Simulation summary

surface reaction BCl2_ads → BCl_ads + Cl_ads on single-crystal Ni(111) by rev-vdW-DF2 => d(B–Cl) at the transition state for the bond being cleaved 2.02 Å, magnitude of the imaginary frequency at the transition state in the rigid-slab approximation 57 cm^-1, Bader charge on the adsorbate in the transition state (net) -0.28 e, ZPVE correction to the forward barrier height -0.01 eV
surface reaction BH2Cl_ads → BH2_ads + Cl_ads on single-crystal Mo(321) by rev-vdW-DF2 => d(B–Cl) at the transition state for the bond being cleaved 2.23 Å, magnitude of the imaginary frequency at the transition state in the rigid-slab approximation 231 cm^-1, Bader charge on the adsorbate in the transition state (net) -0.92 e, ZPVE correction to the forward barrier height -0.04 eV